compound & functional & remark & formation energy (against NH3(g) and H2(g)) [eV] \\
\hline
NH/Rh(111) & r2SCAN+rVV10//rev-vdW-DF2 & the same calculation in rev-vdW-DF2 missed its lab check; the slab's lower magnetic state isn't used & -0.28 \\